r2SCAN+rVV10 run on rhombohedral dibismuth tritelluride, Be dopant on a Bi site finished: Bader charge of the Be atom in charge state -1 = 1.55 e
r²SCAN run on zincblende zinc monoselenide (F-43m), Be dopant on a Zn site finished: Bader charge of the Be atom in charge state 0 = 1.64 e
r²SCAN run on rhombohedral LaAlO3 (R-3c), Be on La's site finished: Bader charge of the Be atom in charge state +1 = 1.76 e, Bader charge of the Be atom in charge state -1 = 1.75 e